Computed values

compound; space group; system; theory; remark; result
4H-SiC; P63mc; B on Si's site next to interstitial F, 4H polytype, charge -1, spin 1/2, on the quasi-cubic site of Si, about C1 symmetry, nucleus: Si with 4 C at 1.83 to 1.89 Å, 4.29 Å from the atom with the most spin; PBEsol on HSE06 geometries; this charge is never the stable one; Voronoi spin population of the atom 0.016 electrons
bilayer of GaSe-type GaInSe2 (Se-Ga-In-Se from the bottom) in AbbA AccA stacking; -; bottom-up stacking notation, uppercase anions; HSE06-D3(BJ) on r2SCAN+rVV10 geometries; "not checked against measurements; sensitive to the layer spacing, which this method didn't relax"; ΔE relative to AbbA BaaB stacking 113.48 meV per unit cell
near-interface V_Ga-H defect in an Al2O3/GaN(0001) stack; -; interface 1 (Al2O3 on Ga-polar GaN(0001)), 3.4 Å into the GaN; r²SCAN; "one site in one model; the same calculation in HSE06 missed its lab check"; Fermi level position above the GaN VBM where the stable charge state changes between -1 and -2 1.34 eV
C6H6 adsorbed on Mo/Si-terminated tetragonal MoSi2(110); -; -; detailed balance with unit sticking on optB88-vdW//rev-vdW-DF2; the same calculation in rev-vdW-DF2 missed its lab check on binding energies; "base-10 logarithm of the desorption rate constant in s⁻¹ at 200 °C 7.3; base-10 logarithm of the desorption rate constant in s⁻¹ at 300 °C 8.6; base-10 logarithm of the desorption rate constant in s⁻¹ at 400 °C 9.6"